DFT results

r²SCAN-D4//ωB97X-D3(BJ) gives the gas-phase electron-impact dissociative ionization e + WF₂Cl₃ → WF₂Cl₂⁺ + Cl + 2e (remark: not checked against measurements) a thermochemical threshold energy at 0 K of 11.60 eV.

r²SCAN + defect scattering theory predicts that cobalt replacing aluminum in CuAl (space group C2/m, #12) (the 4i Al site whose nearest neighbor is Cu at 2.43 Å, cell with β = 125°) (remark: not checked against measurements; the functionals differ widely) has a residual resistivity in the dilute limit (averaged over directions) of 6.43 μΩ cm per at.%, a residual resistivity in the dilute limit (along a) of 7.94 μΩ cm per at.%, a residual resistivity in the dilute limit (along b) of 5.08 μΩ cm per at.% and a residual resistivity in the dilute limit (along c) of 5.69 μΩ cm per at.%.

DFT-r2SCAN predicts that the hydrogen interstitial in Ni₂Si (space group Pnma, #62) (most stable site, H next to 5 Ni and 1 Si) (remark: rough, from a coarse k-mesh) has a relaxation volume of 2.7 Å³.

r²SCAN on HSE06 geometries gives silicon replacing hafnium next to the nitrogen interstitial in m-HfO₂ (charge 0, spin 1/2, about C1 symmetry, nucleus: O with 1 Si at 1.68 Å and 2 Hf at 2.14 to 2.20 Å, 2.68 Å from the atom with the most spin) (remark: this charge is never the stable one) a quadrupole coupling eQVzz/h of ¹⁷O of -3.52 MHz and a net spin on the atom (in its Voronoi cell) of 0.014 electrons.

HSE06 on r²SCAN geometries predicts that an O atom (bonded to 1 Ga and 3 Zn; to 1 Ga and 2 Zn without the defect; 2.46 Å from the defect) at interstitial H (charge -1; as H on metal; nearest metals Zn at 1.7 Å, Zn at 1.7 Å, Zn at 2.4 Å, Zn at 2.5 Å and Zn at 3.0 Å) in amorphous InGaZnO4 (cooled at 270 K/ps) (remark: such values missed their lab check; a learned potential made the glass; usually not the lowest form at this charge) has a quadrupole coupling C_Q of ¹⁷O of -3.76 MHz.

rev-vdW-DF2 gives Pt_3 supported on Si(100)(2×1)-H, two H per dimer (one on each dimer atom) (lowest form found, including any reaction with the surface) (remark: the same calculation in r2SCAN+rVV10 missed its lab check; may include a change of the surface itself; it reacts with the surface, and a lower structure may well be missing; the program warned about an electronic state) a binding energy per atom against free atoms (positive if bound) of 5.54 eV.

RPBE + harmonic transition-state theory predicts that migration of the nitrogen interstitial in Co (space group Fm-3m, #225) (ferromagnetic, under 1 bar of N2, as if the solution stayed dilute and no compound formed) (remark: this method missed its lab check on diffusivities) has a log10 of the permeability in atoms/(m s) (100 °C) of -11.1, a log10 of the permeability in atoms/(m s) (400 °C) of 1.9 and a log10 of the permeability in atoms/(m s) (800 °C) of 8.1.

transition-state theory on optB88-vdW//r²SCAN+rVV10 gives the reaction N-H* + Hf(NMe2)4 → N-Hf(NMe2)3* + HNMe2 (Hf(NMe2)4 = tetrakis(dimethylamido)hafnium) at a full inhibitor layer of dichlorodimethylsilane (bound by SiMe2Cl2 + H* → SiC2H6Cl* + HCl; 2.6 per nm²), less one molecule per cell, on a-Si₃N₄ surface bearing 4.3 NH₂ groups and 4.3 NH groups per nm² (1.16 nm² cell, gas at 10 Pa) (remark: not checked against measurements; its edge-sharing tetrahedra may be unusually reactive; one patch of a glass that a learned potential made; the slab has a lower form; with estimated vibrations) a log10 of the net rate per site in s⁻¹, ignoring competing reactions (150 °C) of -5.5, a log10 of the net rate per site in s⁻¹, ignoring competing reactions (250 °C) of -5.6 and a log10 of the net rate per site in s⁻¹, ignoring competing reactions (350 °C) of -5.7.

ωB97M-V/SMD//B3LYP-D4 predicts that Ge–H bond cleavage in the germanium cluster model GeH(GeH₃)(OH)-H by HF₂⁻ in aqueous solution (3 further explicit waters, etchant at 1 mol/L, an alternative to the lowest path found, associative path) (remark: this method missed its lab check; rough, as a constrained structure stands in for a saddle; ωB97M-V's barriers for Ge and SiGe are far above those from measured etch rates) has a Gibbs energy barrier at 25 °C (largest rise from the reactants or any minimum reached first) of 117.8 kJ/mol.

ωB97M(2) with measured sublimation enthalpies predicts that the reaction MoO2Br2(g) + 3 SiH4(g) → Mo(s) + SiBr2(g) + 2 SiH3OH(g) + 2 H2(g) (remark: the same calculation in ωB97M-V missed its lab check) has a reaction enthalpy at 298 K of -1.44 eV.

B2GP-PLYP-D3(BJ)//ωB97X-D3(BJ) gives gaseous N2O (name: nitrous oxide) (remark: the ion is at best metastable) an adiabatic electron affinity of -0.23 eV.

HSE06 on r²SCAN+rVV10 geometries predicts that P42/nmc tetragonal ZrO₂, Ca on 3.12% of cation sites, compensating O vacancies on 1.56% of O sites (clamped to the polar phase's (001) plane at -3% biaxial strain, in its own lowest orientation, one quasi-random Zr31CaO63 cell) (remark: the same calculation in r2SCAN+rVV10 missed its lab check) has an energy relative to the polar Pca21 film of -14.0 meV per formula unit.

HSE06 ΔSCF on r²SCAN+rVV10 geometries gives a surface Si atom (bonded to 4 O, and to O of the adsorbate; 1.0 Å below the adsorbate-free surface's top heavy atom) beside intact adsorbed AlMe2(OiPr) on dehydrated amorphous SiO₂ surface exposing strained silicon atoms and bearing 1.4 free OH groups per square nanometer (coverage 0.69 per nm²) (remark: its lab check passed, but had no case like this; one small patch, and a learned potential made the glass; the surface is metastable, as it has a lower form; at best metastable, as a reacted form is lower) a core-level Si 2p3/2 binding energy (from the vacuum level of the adsorbate-free surface, calibrated to one measured line) of 109.10 eV and a core-level Si 2p3/2 binding-energy shift (relative to the substrate's own line) of 0.25 eV.

transition-state theory on RPBE//r²SCAN+rVV10 gives the reaction SiH4(g) + H* → SiH3* + H2(g) (exchange with a surface group; the molecule's Si atom gives one of its own H atoms to the leaving group, and takes the surface's) at a surface Si atom on H-covered Si₀.₇₅Ge₀.₂₅(001)-2×1, coherently strained to Si (−1.0% in-plane strain) (2.36 nm² cell) (remark: not checked against measurements; one random arrangement of the alloy) a log10 of the rate of crossing the barrier in s⁻¹ (from the gas at 1 Torr, per free site, 400 °C) of -14.1, a log10 of the rate of crossing the barrier in s⁻¹ (from the gas at 1 Torr, per free site, 600 °C) of -9.7, a log10 of the rate of crossing the barrier in s⁻¹ (from the gas at 1 Torr, per free site, 800 °C) of -6.9 and a log10 of the rate of crossing the barrier in s⁻¹ (from the gas at 1 Torr, per free site, 1000 °C) of -4.9.

r²SCAN+rVV10//rev-vdW-DF2 gives the step from cyclo[CH₂CH₂CHCHCH₂CHCHCH]* and O* (initial state) to cyclo[CH₂CHCHCH₂CHCHCHCH]* and OH* (final state) on the Cu(111) facet (remark: the same calculation in rev-vdW-DF2 missed its lab check) an activation barrier from the separately adsorbed reactants of 0.62 eV.

ωB97M(2)//PBE0-D3(BJ) gives the gas-phase reaction SeH(NiPr2) → Se + HNiPr2 (remark: not checked against measurements; the products need a change of spin) an activation enthalpy at 298 K (one step) of 131.8 kJ/mol.

scalar-relativistic r²SCAN gives a single gas-phase pair of neutral Cr and Hf atoms (lowest electronic state found) an energy of the next electron configuration found above the lowest (1.6 Å apart) of 0.44 eV, an energy of the next electron configuration found above the lowest (1.8 Å apart) of 0.32 eV and an energy of the next electron configuration found above the lowest (2 Å apart) of 0.02 eV.

a collision-limit estimate on r²SCAN-D4//PBE0-D3(BJ) predicts that the gas-phase reaction Ge(GeH3)Cl3 → GeCl3 + GeH3 (remark: not checked against measurements) has a log10 of an upper bound on the high-pressure rate constant in s⁻¹ (200 °C) of -10.2, a log10 of an upper bound on the high-pressure rate constant in s⁻¹ (300 °C) of -5.2 and a log10 of an upper bound on the high-pressure rate constant in s⁻¹ (400 °C) of -1.7.

r²SCAN+rVV10//rev-vdW-DF2 predicts that the surface reaction CHNH₂_ads → NH₂_ads + CH_ads on Al₃Ti(110), Al termination (remark: not checked against measurements) has a reaction energy (each species adsorbed separately) of -1.37 eV.

transition-state theory on PBE0-D3(BJ) predicts that the gas-phase reaction ZnMe(NHiPr) → ZnMe(NH2) + propene (remark: not checked against measurements) has a log10 of the high-pressure rate constant in s⁻¹ (200 °C) of -15.6, a log10 of the high-pressure rate constant in s⁻¹ (300 °C) of -10.7 and a log10 of the high-pressure rate constant in s⁻¹ (400 °C) of -7.2.

r²SCAN with half a core hole gives an O atom (neighbours Ga at 1.86 Å (which has 4 O), Zn at 2.09 Å (3 O), In at 2.12 Å (6 O), Zn at 2.13 Å (4 O); 3.5 Å from the defect) at an O vacancy (charge 0; the missing O was bonded to 3 In and 1 Zn; nearest metals In at 1.8 Å, Zn at 1.8 Å, In at 2.2 Å, In at 2.9 Å and Zn at 3.7 Å) in amorphous In-Ga-Zn oxide (In:Ga:Zn = 1:1:2) (1 eV broadening, energy scale calibrated to ZnO's measured peak) (remark: not checked against measurements; a learned potential made the glass) a peak cross-section of the O K-edge absorption (1st of 2 peaks) of 1.10 Mb and a peak cross-section of the O K-edge absorption (2nd of 2 peaks) of 1.00 Mb.

transition-state theory with Eckart tunneling on r²SCAN-D4//ωB97X-D3(BJ) predicts that the addition channel of the gas-phase OsO₄ + NH₃ reaction leading to OsO₃(NH₂)(OH) (remark: not checked against measurements; may be far slower at low pressure) has a log10 of the rate constant in cm³ molecule⁻¹ s⁻¹ (100 °C, high-pressure limit) of -28.4, a log10 of the rate constant in cm³ molecule⁻¹ s⁻¹ (200 °C, high-pressure limit) of -25.2, a log10 of the rate constant in cm³ molecule⁻¹ s⁻¹ (300 °C, high-pressure limit) of -23.0 and a log10 of the rate constant in cm³ molecule⁻¹ s⁻¹ (400 °C, high-pressure limit) of -21.5.

harmonic transition-state theory on optB88-vdW//rev-vdW-DF2 gives SiHF₃(ads) → SiF₃(ads) + H(ads) on tetragonal MoSi₂(110) (Mo/Si termination) (remark: the same calculation in rev-vdW-DF2 missed its lab check on barriers; it probably has a faster way to split; DFT didn't follow the whole path; an earlier saddle may be higher) a log10 of the forward rate constant in s⁻¹ (200 °C) of 3.3, a log10 of the forward rate constant in s⁻¹ (300 °C) of 4.9, a log10 of the forward rate constant in s⁻¹ (400 °C) of 6.1, a log10 of the backward rate constant in s⁻¹ (300 °C, per site at unit coverages) of 2.5 and a log10 of the reaction probability per collision from the gas (300 °C) of -2.0.

PBEsol with a finer k-mesh on r²SCAN+rVV10 geometries predicts that a shorted capacitor of polar (Pca21) Hf0.5Zr0.5O2 (001) between W(110) electrodes (8 cation planes thick, ordered alloy, bcc W strained to fit the film, abrupt single-domain model, polarization counted from cubic fluorite, with Nb in place of all the outermost cations and 1/2 O added for each outermost cation at its top interface, at the bottom electrode) (remark: the same calculation in r2SCAN+rVV10 missed its lab check; includes any change in the interface's bonding) has a change in the electron barrier on polarization switching (pointing away from the electrode minus toward it) of -0.32 eV.

DFT-r2SCAN gives Cl interstitial in amorphous In₂O₃ (mean over sites, Fermi level at the conduction band minimum, against ½Cl2) (remark: a learned potential made the glass; not checked against measurements) a formation energy (charge -1) of -0.39 eV.

r²SCAN-D4//PBE0-D3(BJ) gives the gas-phase reaction AlH2Cl → AlCl + H2 (remark: the same calculation in ωB97M-V missed its lab check on main-group barriers; the program warned about an electronic state) an activation enthalpy at 298 K (one step) of 296.3 kJ/mol.

a collision-limit estimate on r²SCAN-D4//PBE0-D3(BJ) gives the gas-phase reaction ReO3(OiPr) → ReO3 + OiPr (remark: not checked against measurements) a log10 of an upper bound on the high-pressure rate constant in s⁻¹ (200 °C) of -26.5, a log10 of an upper bound on the high-pressure rate constant in s⁻¹ (300 °C) of -18.5 and a log10 of an upper bound on the high-pressure rate constant in s⁻¹ (400 °C) of -12.8.

LC-ωPBE-D3(BJ)/SMD//B3LYP-D4 gives the transformation of CH₃C(O)OOH plus GeF(OH)₂(SiH₃) into CH₃COOH plus GeF(OH)₂(OSiH₃) under aqueous conditions (undissociated molecules at 1 mol/L in pure water, no explicit solvent) (remark: checked against only a few measurements) a Gibbs energy of reaction at 25 °C of -432.6 kJ/mol.

DFT-r2SCAN predicts that an O atom (bonded to 3 In and 1 Ga at 1.93 to 2.22 Å) in a-In-Ga-O (cation ratio In:Ga = 3:1) (defect-free, quenched sample 3) (remark: such values missed their lab check; a learned potential made the glass) has a quadrupole coupling C_Q of ¹⁷O of -3.56 MHz and a field-gradient asymmetry η of 0.07.

PBEsol on r²SCAN+rVV10 geometries gives a substrate-free (010) film of beta-Ga₂O₃ (C2/m) made up of 10 cationic layers (indexed on a 12.2 × 3.0 × 5.8 Å cell, with 7 HF taken up on each face per 69 Å² cell) (remark: not checked against measurements) a surface energy (mean of both faces, relative to the crystal and free HF at 0 K) of -0.95 J/m2, an energy relative to the bulk β (C2/m) phase and free HF at 0 K of -205.1 meV per cation and an energy change from the bare film (per HF taken up, negative if favorable) of -1.425 eV.

scalar-relativistic r²SCAN predicts that a single gas-phase pair of neutral Pd and Pt atoms (lowest electronic state found, relative to the separate atoms) (remark: not checked against measurements; lacks spin-orbit coupling, which matters here) has an interaction energy (1.1 Å apart) of 164.9 eV, an interaction energy (1.2 Å apart) of 104.4 eV, an interaction energy (1.3 Å apart) of 65.80 eV, an interaction energy (1.4 Å apart) of 40.96 eV, an interaction energy (1.5 Å apart) of 24.78 eV and an interaction energy (1.6 Å apart) of 14.39 eV.

RPBE gives an N DB with two Si back bonds near the Si₃N₄/(001) Si interface (4.1 Å into the amorphous Si3N4 from interface 2, total charge 0, reaction: N• + H2 → N-H + H) (remark: one path at one site in one model; the H2 is bound to the site; the released atom ends up bonded, not free; a doubtful saddle; no saddle lies above both ends; a carrier stays in the bands, so the reacting atoms have another charge; not checked against measurements) a reverse barrier of 0.82 eV.